Simulation summary

Formula & Space group & Case & Method & Result \\
\hline
Bi11CrF36 & C2 & (10-1) surface & DFT-r2SCAN & E$_{surf}$ 0.40 J/m2 \\
Ta$_2$Ge & Pnma & helium interstitial (He$_{i}$) & DFT-r2SCAN & He binding energy (one added atom) -3.94 eV; volume occupied by a single inserted He atom 8.3 Å^3; change in total magnetization of the cell upon insertion of one He atom 0.00 Bohr magnetons \\